{"formula": "W contact on AlAs(110)", "xc": "r2SCAN", "interface energy [J/m²]": 2.01}
{"formula": "Mo3Ge contact on Si(100)", "xc": "r2SCAN", "interface energy [J/m²]": 1.39}
{"formula": "W contact on ZnS(001)", "xc": "r2SCAN", "interface energy [J/m²]": 2.02}
{"formula": "Pd2Si contact on GaP(100)", "xc": "r2SCAN", "interface energy [J/m²]": 1.05}
{"formula": "Ir2Si contact on Si(111)", "xc": "r2SCAN", "interface energy [J/m²]": 0.0502}
{"formula": "ErSb contact on Cd2SeTe(110)", "xc": "r2SCAN", "interface energy [J/m²]": -0.452}
{"formula": "Ga contact on BP(110)", "xc": "r2SCAN", "interface energy [J/m²]": 1.34}
{"formula": "WSi2 on BAs(110)", "xc": "r2SCAN", "interface energy [J/m²]": 2.10}
{"formula": "Pd2Si contact on Ge(110)", "xc": "r2SCAN", "interface energy [J/m²]": 0.732}
{"formula": "Sr contact on Cd2SeTe(001)", "xc": "r2SCAN", "interface energy [J/m²]": -6.15}
{"formula": "YSi contact on Ge(110)", "xc": "r2SCAN", "interface energy [J/m²]": -0.809}
{"formula": "C49-TiSi2 on BP(110)", "xc": "r2SCAN", "interface energy [J/m²]": 1.73}
{"formula": "CoSi2 on Si(001)", "xc": "r2SCAN", "interface energy [J/m²]": 1.25}
{"formula": "Zr contact on ZnTe(001)", "xc": "r2SCAN", "interface energy [J/m²]": -0.407}
{"formula": "ScSi contact on In2AsP(001)", "xc": "r2SCAN", "interface energy [J/m²]": -0.939}
{"formula": "CoSi contact on ZnS(110)", "xc": "r2SCAN", "interface energy [J/m²]": 2.12}